We ran HSE06+D3(BJ)//r2SCAN+rVV10 on a 2-atom Sb cluster on a free monolayer of MoS2, with one top S in 16 missing (unreacted with the surface) (remark: the same calculation in r2SCAN+rVV10 missed its lab check; the flat form isn't level) and found that its energy of the heaped or upright form less the flat-lying form is -0.10 eV.
We ran GGA-PBEsol on a cluster of 3 Sb atoms on adsorbate-free tetragonal W2N(001) isostructural with β-Mo2N (without surface reaction) (remark: the same calculation in r2SCAN+rVV10 missed its lab check; the surface is metastable, as it has a lower form) and found that its energy of the heaped or upright form less the flat-lying form is 3.10 eV.
When an adsorbed rhenium cluster of 4 atoms on graphene (without surface reaction) is calculated with r2SCAN+rVV10 (remark: this method missed its lab check), the energy of the heaped or upright form less the flat-lying form is -0.64 eV.
When Ag_3 on TiN(111) with the next N plane completely substituted by F (without surface reaction) is calculated with RPBE (remark: the same calculation in r2SCAN+rVV10 missed its lab check; an idealized termination), the energy of the heaped or upright form less the flat-lying form is -0.09 eV.
When Ag_5 cluster on the clean distorted cubic TaN(100) surface (without surface reaction) is calculated with r2SCAN+rVV10 (remark: this method missed its lab check; a larger cell may hold a lower, longer shape; the slab's magnetism may be an artefact; a soft, vacancy-free slab, unlike the real crystal), the energy of the heaped or upright form less the flat-lying form is 0.45 eV.
We ran GGA-PBEsol on the Cu4 cluster on a (101)-oriented α-cristobalite SiO2 substrate with NH2 at an areal density of 4.9 nm⁻² (without surface reaction) (remark: the same calculation in r2SCAN+rVV10 missed its lab check; may include a change of the surface itself; the surface is metastable, as it has a lower form; the flat form isn't level) and found that its energy of the heaped or upright form less the flat-lying form is 0.14 eV.
When Ta_5 supported on hydroxylated α-Al2O3 (0001) with 15.3 bridging OH/nm² (without surface reaction) is calculated with GGA-PBEsol (remark: the same calculation in r2SCAN+rVV10 missed its lab check; rests on an intact structure that is metastable against reacting with the surface; the flat form isn't level), the energy of the heaped or upright form less the flat-lying form is -2.92 eV.
We ran GGA-PBEsol on Bi_2 on Ru(0001)-(2×2)-O (0.25 ML, hcp sites) (without surface reaction) (remark: the same calculation in r2SCAN+rVV10 missed its lab check) and found that its energy of the heaped or upright form less the flat-lying form is 3.21 eV.
We ran rev-vdW-DF2 on Sb_5 cluster on Si(111):H with each top-layer Si atom bonded to one H (without surface reaction) (remark: the same calculation in r2SCAN+rVV10 missed its lab check; rests on an intact structure that is metastable against reacting with the surface) and found that its energy of the heaped or upright form less the flat-lying form is -0.85 eV.
We ran GGA-PBEsol on 5-atom Pd cluster on the Cu(100) surface (without surface reaction) (remark: the same calculation in r2SCAN+rVV10 missed its lab check; a larger cell may hold a lower, longer shape; rests on an intact structure that is metastable against reacting with the surface) and found that its energy of the heaped or upright form less the flat-lying form is 0.83 eV.
We ran GGA-PBEsol on Mo_5 cluster on uncovered β-Si3N4(0001) (without surface reaction) (remark: the same calculation in r2SCAN+rVV10 missed its lab check; an atom lies within the surface; the surface is metastable, as it has a lower form; the flat form isn't level) and found that its energy of the heaped or upright form less the flat-lying form is -0.64 eV.
We ran rev-vdW-DF2 on a 3-atom Al cluster on the bare m-HfO2(-111) surface (without surface reaction) (remark: the same calculation in r2SCAN+rVV10 missed its lab check) and found that its energy of the heaped or upright form less the flat-lying form is 0.32 eV.